DFT results

r2SCAN shifted to the HSE06 gap run on Na2MnSc2S6 (C2/m, No. 12) finished: refractive index at long wavelengths = 2.75, electronic permittivity = 7.54, refractive index at 589 nm = 3.10, birefringence at long wavelengths = 0.441, birefringence at 589 nm = 0.717, onset of direct absorption at 1 per μm = 1.31 eV
r2SCAN+rVV10 shifted to the HSE06 gap run on C12H10O2 (P-1, No. 2) finished: refractive index at long wavelengths = 1.82, electronic permittivity = 3.30, refractive index at 589 nm = 1.87, birefringence at long wavelengths = 0.447, birefringence at 589 nm = 0.510, Abbe number = 22
r2SCAN shifted to the HSE06 gap run on Li2Tl2MgF6 (R-3m, No. 166) finished: refractive index at long wavelengths = 1.70, electronic permittivity = 2.88, refractive index at 589 nm = 1.73, birefringence at long wavelengths = 0.025, birefringence at 589 nm = 0.027, Abbe number = 33
r2SCAN+rVV10 shifted to the HSE06 gap run on C6H16Br2GeP2 (C2/c, No. 15) finished: refractive index at long wavelengths = 1.87, electronic permittivity = 3.51, refractive index at 589 nm = 1.93, birefringence at long wavelengths = 0.144, birefringence at 589 nm = 0.177, Abbe number = 23
r2SCAN shifted to the HSE06 gap run on CsRhMo2O8 (C2/m, No. 12) finished: refractive index at long wavelengths = 2.01, electronic permittivity = 4.03, refractive index at 589 nm = 2.09, birefringence at long wavelengths = 0.093, birefringence at 589 nm = 0.153, Abbe number = 14
r2SCAN shifted to the HSE06 gap run on SnGe4O9 (C2, No. 5) finished: refractive index at long wavelengths = 1.90, electronic permittivity = 3.60, refractive index at 589 nm = 1.94, birefringence at long wavelengths = 0.053, birefringence at 589 nm = 0.057, Abbe number = 30
r2SCAN+rVV10 shifted to the HSE06 gap run on C11H13N3O3 (P2_1, No. 4) finished: refractive index at long wavelengths = 1.79, electronic permittivity = 3.19, refractive index at 589 nm = 1.85, birefringence at long wavelengths = 0.347, birefringence at 589 nm = 0.415, Abbe number = 17
r2SCAN+rVV10 shifted to the HSE06 gap run on BaLaAlS4 (P21/m) finished: refractive index at long wavelengths = 2.27, electronic permittivity = 5.17, refractive index at 589 nm = 2.38, birefringence at long wavelengths = 0.053, birefringence at 589 nm = 0.048, Abbe number = 17
r2SCAN shifted to the HSE06 gap run on KCu3F8 (C2/m, No. 12) finished: refractive index at long wavelengths = 1.80, electronic permittivity = 3.24, refractive index at 589 nm = 1.94, birefringence at long wavelengths = 0.278, birefringence at 589 nm = 0.402, onset of direct absorption at 1 per μm = 2.70 eV
r2SCAN shifted to the HSE06 gap run on CaZr2F10 (C2/c, No. 15) finished: refractive index at long wavelengths = 1.50, electronic permittivity = 2.25, refractive index at 589 nm = 1.51, birefringence at long wavelengths = 0.020, birefringence at 589 nm = 0.021, Abbe number = 79
r2SCAN+U shifted to the HSE06 gap run on LaNiTeO6 (C2, No. 5) finished: refractive index at long wavelengths = 2.06, electronic permittivity = 4.23, refractive index at 589 nm = 2.17, birefringence at long wavelengths = 0.235, birefringence at 589 nm = 0.313, onset of direct absorption at 1 per μm = 2.54 eV
r2SCAN+rVV10 shifted to the HSE06 gap run on AgInTeS (I2_12_12_1, No. 24) finished: refractive index at long wavelengths = 2.78, electronic permittivity = 7.70, refractive index at 589 nm = 3.05, birefringence at long wavelengths = 0.020, birefringence at 589 nm = 0.095, onset of direct absorption at 1 per μm = 1.24 eV
r2SCAN+rVV10 shifted to the HSE06 gap run on MoSeS3Cl (P-1, No. 2) finished: refractive index at long wavelengths = 2.80, electronic permittivity = 7.82, refractive index at 589 nm = 3.11, birefringence at long wavelengths = 0.401, birefringence at 589 nm = 0.595, onset of direct absorption at 1 per μm = 2.50 eV
r2SCAN+rVV10 shifted to the HSE06 gap run on GeN2Br2 (C2/m, No. 12) finished: refractive index at long wavelengths = 2.11, electronic permittivity = 4.45, refractive index at 589 nm = 2.22, birefringence at long wavelengths = 0.121, birefringence at 589 nm = 0.145, Abbe number = 13
r2SCAN shifted to the HSE06 gap run on NaYSiO4 (Pnma) finished: refractive index at long wavelengths = 1.66, electronic permittivity = 2.77, refractive index at 589 nm = 1.68, birefringence at long wavelengths = 0.030, birefringence at 589 nm = 0.033, Abbe number = 60 [lab value: NaYSiO4 (phase not stated): refractive index = 1.804 (at 589 nm, least principal value)]
r2SCAN+rVV10 shifted to the HSE06 gap run on KTlCaCl6 (P-31c, No. 163) finished: refractive index at long wavelengths = 1.74, electronic permittivity = 3.02, refractive index at 589 nm = 1.78, birefringence at long wavelengths = 0.019, birefringence at 589 nm = 0.023, Abbe number = 22
r2SCAN+rVV10 shifted to the HSE06 gap run on SrCdBiF (P4/nmm, No. 129) finished: refractive index at long wavelengths = 3.25, electronic permittivity = 10.6, refractive index at 589 nm = 4.24, birefringence at long wavelengths = 0.288, birefringence at 589 nm = 0.933, onset of direct absorption at 1 per μm = 1.08 eV
r2SCAN+rVV10 shifted to the HSE06 gap run on SrCa5Te6 (C2/m, No. 12) finished: refractive index at long wavelengths = 2.41, electronic permittivity = 5.82, refractive index at 589 nm = 2.59, birefringence at long wavelengths = 0.000, birefringence at 589 nm = 0.000, onset of direct absorption at 1 per μm = 3.35 eV
r2SCAN shifted to the HSE06 gap run on K2Sc2As2O (I4/mmm, No. 139) finished: refractive index at long wavelengths = 3.00, electronic permittivity = 8.99, refractive index at 589 nm = 2.98, birefringence at long wavelengths = 0.431, birefringence at 589 nm = 0.179, onset of direct absorption at 1 per μm = 0.76 eV
r2SCAN+rVV10 shifted to the HSE06 gap run on RbLaPuCl6 (P-31c) finished: refractive index at long wavelengths = 1.85, electronic permittivity = 3.41, refractive index at 589 nm = 2.27, birefringence at long wavelengths = 0.231, birefringence at 589 nm = 0.796, onset of direct absorption at 1 per μm = 1.68 eV
r2SCAN shifted to the HSE06 gap run on CsRb3Bi2O5 (Cm, No. 8) finished: refractive index at long wavelengths = 1.82, electronic permittivity = 3.31, refractive index at 589 nm = 1.88, birefringence at long wavelengths = 0.073, birefringence at 589 nm = 0.084, Abbe number = 20
r2SCAN shifted to the HSE06 gap run on TmTiO3Cl (C2/m) finished: refractive index at long wavelengths = 2.02, electronic permittivity = 4.07, refractive index at 589 nm = 2.06, birefringence at long wavelengths = 0.062, birefringence at 589 nm = 0.070, Abbe number = 32
r2SCAN+rVV10 shifted to the HSE06 gap run on Li3PmHo2Te6 (C2/m) finished: refractive index at long wavelengths = 2.78, electronic permittivity = 7.73, refractive index at 589 nm = 3.19, birefringence at long wavelengths = 0.134, birefringence at 589 nm = 0.267, onset of direct absorption at 1 per μm = 2.74 eV
r2SCAN shifted to the HSE06 gap run on MgIn2GeN4 (I-42m) finished: refractive index at long wavelengths = 2.35, electronic permittivity = 5.52, refractive index at 589 nm = 2.61, birefringence at long wavelengths = 0.032, birefringence at 589 nm = 0.008, onset of direct absorption at 1 per μm = 1.97 eV